Computed values

Compound  Symmetry  System  Theory  Result
orthorhombic AsMoP₃Ta₃  Amm2  -  hybrid DFT (HSE06)  DOS near EF (about ±0.4 eV) 0.273 states/eV per atom; G_VRH 136.2 GPa; aggregate Young's modulus Y (VRH) 337.7 GPa; ν_VRH 0.240
hexagonal IrN₃Sr₃  P6₃/m  neutral interstitial oxygen (Oᵢ), periodic cell with 28 atoms  AM05  DOS near EF (about ±0.4 eV) 0.589 states/eV per atom
V2NbMoTe8  Pmm2  -  SCAN+rVV10  DOS near EF (about ±0.4 eV) 0.386 states/eV per atom; DOS spin polarization near EF 10.55 %; largest single-site spin moment (m_max) 1.361 Bohr magnetons
MnFe2Co2  P3m1  -  DFT (r2SCAN)  DOS near EF (about ±0.4 eV) 1.235 states/eV per atom; DOS spin polarization near EF -35.93 %; largest single-site spin moment (m_max) 2.786 Bohr magnetons
orthorhombic Mo₂Ru₅W  Fmm2  neutral interstitial boron (Bᵢ), periodic cell with 32 atoms  DFT (r2SCAN)  DOS near EF (about ±0.4 eV) 0.737 states/eV per atom
monoclinic PPt₈Y₂  Cm  neutral interstitial oxygen (Oᵢ), periodic cell with 33 atoms  vdW-DF-cx  DOS near EF (about ±0.4 eV) 0.440 states/eV per atom
tetragonal Au₃Ba₂CaSn₄  P4̄m2  -  DFT-PBEsol  DOS near EF (about ±0.4 eV) 0.503 states/eV per atom
orthorhombic AuSr₄Zn₃  Pmm2  -  optB88-vdW  DOS near EF (about ±0.4 eV) 0.805 states/eV per atom
cubic Co₄CuNb  F4̄3m  zinc replacing cobalt (Zn_Co), 1 out of 16  optB88-vdW  DOS near EF (about ±0.4 eV) 1.218 states/eV per atom; DOS spin polarization near EF -39.08 %; largest single-site spin moment (m_max) 0.786 Bohr magnetons
orthorhombic AlPt₂  Pnma  cadmium replacing aluminum (Cd_Al), 1 out of 8  DFT (r2SCAN)  DOS near EF (about ±0.4 eV) 0.362 states/eV per atom
tetragonal AgCu₂Ni  P4/mmm  -  DFT (r2SCAN)  DOS near EF (about ±0.4 eV) 0.663 states/eV per atom
triclinic Mn₂Se₄Ti  P1  iodine replacing selenium (I_Se) (next to 3 Mn and 1 Ti), 1 out of 20  DFT (r2SCAN)  DOS near EF (about ±0.4 eV) 0.351 states/eV per atom; DOS spin polarization near EF 65.17 %; net spin magnetization integrated over the cell 50.99 Bohr magnetons; largest single-site spin moment (m_max) 4.484 Bohr magnetons
monoclinic PdV₅  C2/m  copper replacing palladium (Cu_Pd), 1 out of 4  hybrid DFT (HSE06)  DOS near EF (about ±0.4 eV) 0.679 states/eV per atom
tetragonal AlHf₂Nb  P4/mmm  neutral niobium-on-hafnium antisite defect (Nb_Hf), periodic cell with 32 atoms  optPBE-vdW  DOS near EF (about ±0.4 eV) 0.936 states/eV per atom
ZrMo2N3  P63/mcm  W substituting for Mo, 1 in 12  DFT (r2SCAN)  DOS near EF (about ±0.4 eV) 0.448 states/eV per atom
monoclinic La₅P₄S  C2/m  arsenic replacing phosphorus (As_P) (site 1 of 2), 1 out of 12  DFT (LDA)  DOS near EF (about ±0.4 eV) 0.218 states/eV per atom
tetragonal YbZn₁₁  I4₁/amd  neutral ytterbium-on-zinc antisite defect (Yb_Zn) (site 2 of 3), periodic cell with 24 atoms  hybrid DFT (HSE06)  DOS near EF (about ±0.4 eV) 0.229 states/eV per atom
trigonal Al₃Cu₂  P3̄m1  -  r²SCAN-L  DOS near EF (about ±0.4 eV) 0.254 states/eV per atom
hexagonal AlHfNiPd  P6₃mc  copper replacing nickel (Cu_Ni), 1 out of 8  MS-B86bl  DOS near EF (about ±0.4 eV) 0.514 states/eV per atom
trigonal AgBa₂  P31m  -  DFT (r2SCAN)  DOS near EF (about ±0.4 eV) 1.149 states/eV per atom
shandite-type Pd₃S₂Tl₂  -  cadmium replacing thallium (Cd_Tl) (8-fold site), 1 out of 8  HSE12  DOS near EF (about ±0.4 eV) 0.327 states/eV per atom
La2AgAl7  P4mm  Pb substituting for Al (site 4 of 5), 1 in 28  hybrid DFT (HSE06)  DOS near EF (about ±0.4 eV) 0.315 states/eV per atom
orthorhombic AgAl₂Cu₂Pt₃  Pmmm  -  r²SCAN+SOC  DOS near EF (about ±0.4 eV) 0.247 states/eV per atom
monoclinic S₂Sc₄Zn  P2₁/m  chlorine replacing sulfur (Cl_S), 1 out of 8  DFT (LDA)  DOS near EF (about ±0.4 eV) 0.718 states/eV per atom
tetragonal CoIrPt₂Si₂  P4̄m2  -  SOGGA11  DOS near EF (about ±0.4 eV) 0.763 states/eV per atom; formation energy referenced to the P4/nmm phases of CoPtSi and IrPtSi -12.44 meV atom⁻¹
Hf3NbAl2C2  P3m1  Zn substituting for Al (next to 6 Al, 3 Hf and 3 Nb), 1 in 8  r²SCAN+SOC  DOS near EF (about ±0.4 eV) 0.346 states/eV per atom
rhombohedral Ni₈ScTi₁₅  R3̄m  -  DFT-PBEsol  DOS near EF (about ±0.4 eV) 1.400 states/eV per atom
hexagonal B₂BaLaPt₈  P6/mmm  -  DFT-PBEsol  DOS near EF (about ±0.4 eV) 0.434 states/eV per atom
tetragonal CrMnV₄  P4/mmm  neutral chromium-on-vanadium antisite defect (Cr_V) (next to 4 Cr, 1 Mn and 9 V), periodic cell with 24 atoms  DFT-PBEsol  DOS near EF (about ±0.4 eV) 0.828 states/eV per atom
Nb4SnC2P  P-6m2  -  r²SCAN+SOC  DOS near EF (about ±0.4 eV) 0.415 states/eV per atom
monoclinic Mo₄ReS₈Se₂  Cm  -  TASK  DOS near EF (about ±0.4 eV) 0.447 states/eV per atom
trigonal SSb₃Zr₅  P3̄1m  neutral antimony vacancy (V_Sb), periodic cell with 54 atoms  vdW-DF-C09  DOS near EF (about ±0.4 eV) 0.599 states/eV per atom